Computed values

We ran DFT (PBEsol) on trigonal CsRbLiInH6 (P3m1) ((0001) plane strained biaxially by +1.6%) and found that its strain-induced change in total energy is 1.182 meV/atom and its average in-plane stress (tensile positive) is 0.698 GPa. We ran r²SCAN+D3(BJ) on monoclinic HfZrS4 (C2/m) (uniaxial strain ∥ [010]: -1.5%) and found that its strain-induced change in total energy is 2.387 meV/atom and its stress along the uniaxial loading direction (positive for tension) is -2.165 GPa. When CdSiBi2 (I-42d) (-1% uniaxial strain along [100]) is calculated with PET-OMat-S (machine-learned potential), the strain-induced change in total energy is 0.205 meV/atom and the stress along the uniaxial loading direction (positive for tension) is -0.220 GPa. When tetragonal Zn2SeTe (P-4m2) (uniaxial strain ∥ [001]: +1%) is calculated with r²SCAN+D3(BJ), the strain-induced change in total energy is 0.384 meV/atom and the stress along the uniaxial loading direction (positive for tension) is 0.466 GPa. We ran DFT (PBEsol) on tetragonal KAgC2 (P4/mmm) ((110) plane strained biaxially by -1.5%) and found that its strain-induced change in total energy is 6.237 meV/atom and its average in-plane stress (tensile positive) is -2.958 GPa. We ran MS1 on orthorhombic La2Br4ICl (Amm2) (applied [010]–[100] shear of +3.6%) and found that its strain-induced change in total energy is 2.160 meV/atom and its τ is 0.530 GPa. When cubic perovskite potassium tantalate (uniaxial strain ∥ [111]: +2%) is calculated with DFT-LDA, the strain-induced change in total energy is 3.784 meV/atom and the stress along the uniaxial loading direction (positive for tension) is 5.166 GPa. We ran r2SCAN meta-GGA on RbTlPdF3Br (Pm) (-1% biaxial strain in the (001) plane) and found that its strain-induced change in total energy is 0.688 meV/atom and its average in-plane stress (tensile positive) is -0.498 GPa. When monoclinic lithium peroxide (C2/m) (uniaxial strain ∥ [010]: -1.2%) is calculated with SCAN, the strain-induced change in total energy is 0.400 meV/atom and the stress along the uniaxial loading direction (positive for tension) is -1.034 GPa. When hexagonal MgMoN2 (P6_3/mmc) (applied [0001]–[11-20] shear of +6.75%) is calculated with SevenNet-0 (machine-learned potential), the strain-induced change in total energy is 13.40 meV/atom and the τ is 6.639 GPa. We ran MACE-MPA-0 (machine-learned potential) on Fe2Co3Ge (P-3m1) (-2% uniaxial strain along [0001]) and found that its strain-induced change in total energy is 5.172 meV/atom and its stress along the uniaxial loading direction (positive for tension) is -7.238 GPa. We ran rVV10 on ZrSHCl (R3m) (+2.4% uniaxial strain along [1-100]) and found that its strain-induced change in total energy is 4.363 meV/atom and its stress along the uniaxial loading direction (positive for tension) is 3.304 GPa. We ran PET-OMat-S (machine-learned potential) on tetragonal magnesium boron nitride (P4/mmm) (uniaxial strain ∥ [001]: -2.4%) and found that its strain-induced change in total energy is 4.220 meV/atom and its stress along the uniaxial loading direction (positive for tension) is -5.169 GPa. When trigonal TlSiS3 (P-31m) ((0001) plane strained biaxially by +0.5%) is calculated with vdW-DF3-opt1, the strain-induced change in total energy is 0.353 meV/atom and the average in-plane stress (tensile positive) is 0.599 GPa. We ran DFT (PBEsol) on rutile tin dioxide (P4_2/mnm) (+1.6% axial strain along [110] at fixed cross-section) and found that its strain-induced change in total energy is 3.600 meV/atom and its stress along the uniaxial loading direction (positive for tension) is 5.788 GPa. When rhombohedral Bi3AsSe6 (R3m) ((0001) plane strained biaxially by +1%) is calculated with DFT-LDA, the strain-induced change in total energy is 1.560 meV/atom and the average in-plane stress (tensile positive) is 0.960 GPa. We ran r²SCAN+D3(BJ) on orthorhombic yttrium fluorosulfide (Pnma) ((001) plane strained biaxially by -1%) and found that its strain-induced change in total energy is 1.506 meV/atom and its average in-plane stress (tensile positive) is -1.235 GPa. When GaAl3As3Sb (Cm) (-1.5% biaxial strain in the (100) plane, other dimensions held) is calculated with DFT (PBEsol), the strain-induced change in total energy is 5.812 meV/atom and the average in-plane stress (tensile positive) is -2.646 GPa. We ran SCAN+rVV10 on orthorhombic Cu2CdGeS2Se2 (Fmm2) ((001) plane strained biaxially by -3.6%) and found that its strain-induced change in total energy is 16.31 meV/atom and its average in-plane stress (tensile positive) is -3.264 GPa. We ran DFT (PBEsol) on trigonal BaTiP2S8 (P-3) ((0001) plane strained biaxially by +3%) and found that its strain-induced change in total energy is 9.519 meV/atom and its average in-plane stress (tensile positive) is 2.259 GPa. We ran GFN1-xTB (tight binding) on SnSi3 (Pmmn) (-1.5% uniaxial strain along [010]) and found that its strain-induced change in total energy is 1.662 meV/atom and its stress along the uniaxial loading direction (positive for tension) is -1.482 GPa. When monoclinic ZnN6 (P2_1/c) (uniaxial strain ∥ [010]: +0.75%) is calculated with rVV10, the strain-induced change in total energy is 0.055 meV/atom and the stress along the uniaxial loading direction (positive for tension) is 0.164 GPa. When tetragonal AlBAs2 (P-4m2) ((001) plane strained biaxially by -1%) is calculated with r2SCAN meta-GGA, the strain-induced change in total energy is 2.142 meV/atom and the average in-plane stress (tensile positive) is -1.892 GPa. When monoclinic zirconia (-3.6% axial strain along [010] at fixed cross-section) is calculated with DFT (PBEsol), the strain-induced change in total energy is 18.59 meV/atom and the stress along the uniaxial loading direction (positive for tension) is -11.99 GPa.